| Crystal | Space group | System | Theory | Remark | Energy of substitution [eV] |
|---|---|---|---|---|---|
| orthorhombic Al₆Ru | Cmcm, orthorhombic | Ru-site Co, sublattice concentration 1/4 | SCAN+rVV10 | doubtful: it includes the strain energy of another functional's geometry | 1.32 |
| tetragonal Cr₃Mo₄ | I4/mmm, tetragonal | Cr-site Fe (8-fold site), sublattice concentration 1/15 | DFT (PBEsol) | - | 0.41 |
| Sn5S4Se6 | P3m1 | Sb substituting for Sn (site 4 of 5), 1 in 15 | rVV10 | - | 0.72 |
| Ba3ScSn2O9 | P-3m1 | F substituting for O (next to 2 Sn), 1 in 18 | SevenNet-0 (machine-learned potential) | - | -2.82 |
| tetragonal Pd₃Pt₁₂Ru | P4/mmm, tetragonal | Pt-site Cu (site 3 of 5), sublattice concentration 1/24 | DFT (r2SCAN) | - | -0.29 |
| tetragonal Ni₂TiHfGe₄ | P4mm, tetragonal | Hf-site Ta, sublattice concentration 1/4 | hybrid DFT (HSE06) | - | 0.96 |
| Pb3Sn2S4Se | C2 | Ge substituting for Pb (site 3 of 3), 1 in 15 | DFT (PBEsol) | doubtful | 0.76 |
| monoclinic CsSiTe₃ | Cc, monoclinic | Si-site Bi (site 1 of 2), sublattice concentration 1/8 | MACE-MPA-0 (machine-learned potential) | - | 0.27 |
| TiS3 | P21/m | In substituting for S (site 1 of 3), 1 in 24 | PET-OMat-S (machine-learned potential) | doubtful: it includes the strain energy of another functional's geometry | 0.34 |
| orthorhombic AgAuSr | Pnma, orthorhombic | Sr-site Ca, sublattice concentration 1/8 | DFT (PBEsol) | - | 0.05 |
| monoclinic Ni₂ZrSi₃ | C2/m, monoclinic | Si-site Zn (5-fold site), sublattice concentration 1/24 | DFT (LDA) | doubtful: it includes the strain energy of another functional's geometry | 2.09 |
| CN | Pnnm | Ga substituting for N, 1 in 24 | SevenNet-l3i5 (machine-learned potential) | - | 4.23 |
| monoclinic YBaF₅ | C2/c, monoclinic | Y-site Cd, sublattice concentration 1/4 | DFT (PBEsol) | - | 10.87 |
| tetragonal Ru₃Hf₅ | P4/mmm, tetragonal | Ru-site Au (site 1 of 2), sublattice concentration 1/12 | r2SCAN+SOC | doubtful: it includes the strain energy of another functional's geometry | 0.56 |
| monoclinic CdMg₂Se₂Te | Cm, monoclinic | Cd-site Tl, sublattice concentration 1/6 | hybrid DFT (HSE06) | doubtful: it includes the strain energy of another functional's geometry | 1.55 |
| D019 Co₃W | - | Co-site vanadium, sublattice concentration 1/18 | PET-OMat-S (machine-learned potential) | - | 0.63 |
| cubic FeBe₄Si | F4̄3m, cubic | Fe-site Re, sublattice concentration 1/8 | hybrid DFT (HSE06) | - | -0.75 |
| trigonal Al₂CuNi₃Ti₂ | P3m1, trigonal | Ni-site Ag (next to 3 Al, 1 Cu, 3 Ni and 4 Ti), sublattice concentration 1/12 | DFT (r2SCAN) | - | 1.56 |
| tetragonal Ag₂PdY₃ | P4/mmm, tetragonal | Pd-site Pt, sublattice concentration 1/4 | hybrid DFT (HSE06) | doubtful: it includes the strain energy of another functional's geometry | -0.76 |
| tetragonal Zn₂TiHf | P4/mmm, tetragonal | Ti-site W, sublattice concentration 1/8 | PET-OMat-S (machine-learned potential) | - | 1.60 |
| sulvanite-type copper vanadium selenide | - | Cu-site Zn, sublattice concentration 1/12 | DFT (PBEsol) | - | 0.27 |
| tetragonal AlIn₂Te₄ | I4̄2m, tetragonal | In-site Zn, sublattice concentration 1/8 | hybrid DFT (HSE06) | - | -0.80 |
| trigonal Hf₂S (dihafnium sulfide) | P3̄m1, trigonal | Hf-site W, sublattice concentration 1/18 | PET-OMat-S (machine-learned potential) | - | 2.31 |
| K4MnCl6 | Im-3m | I substituting for Cl, 1 in 18 | hybrid DFT (HSE06) | - | 0.92 |
| tetragonal Pt₅Co₄ | I4/mmm, tetragonal | Pt-site Fe (next to 8 Co and 4 Pt), sublattice concentration 1/15 | MACE-MPA-0 (machine-learned potential) | - | -0.45 |
| α-germanium(II) telluride | R3m, rhombohedral | Ge-site Co, sublattice concentration 1/16 | r2SCAN+rVV10 | doubtful: it includes the strain energy of another functional's geometry | 0.78 |
| ZrNb2VN4 | Pmm2 | Ti substituting for Nb (site 1 of 2), 1 in 8 | OFR2 | doubtful: it includes the strain energy of another functional's geometry | -0.95 |
| monoclinic Al₃V₅ | C2/m, monoclinic | vanadium-site Nb (next to 4 Al and 8 V), sublattice concentration 1/20 | PET-OMat-S (machine-learned potential) | - | 0.14 |
| Ag2TlAlS4 | I-4 | Ge substituting for Al, 1 in 4 | MS-PBEl | doubtful: it includes the strain energy of another functional's geometry | 2.60 |
| 1T-titanium disulphide | - | Ti-site Ca, sublattice concentration 1/9 | DFT (PBEsol) | doubtful: it includes the strain energy of another functional's geometry | 2.04 |
| tetragonal In₅IrZr | P4/mmm, tetragonal | Zr-site Hf, sublattice concentration 1/4 | r2SCAN+SOC | - | 0.74 |
| tetragonal Ga₄Zn₃PtCa₂ | P4̄m2, tetragonal | Ca-site Sr, sublattice concentration 1/8 | PET-OMat-S (machine-learned potential) | - | -0.02 |